Au3Ta on amorphous HfSiO4 / r²SCAN with HSE06 band edges (remark: a learned potential made the glass; doubtful) / E_F − E_v at the interface: 4.226 eV
HfSiO4 covered by crystalline MoZrN2, interfacial oxygen 2 nm⁻² / r²SCAN with HSE06 band edges (remark: a learned potential made the glass; doubtful) / E_F − E_v at the interface: 4.099 eV
ZrO2 covered by crystalline Nb3TaC4, interfacial oxygen 2 nm⁻² / r²SCAN with HSE06 band edges (remark: a learned potential made the glass; doubtful) / E_F − E_v at the interface: 3.231 eV
Si(111) covered by epitaxial Pr2O3 / r²SCAN with HSE06 band edges (remark: this method failed its lab check; 4f levels left out) / valence-band edge of Si above that of Pr2O3: 1.72 eV / E_c(Pr2O3) − E_v(Si): 3.58 eV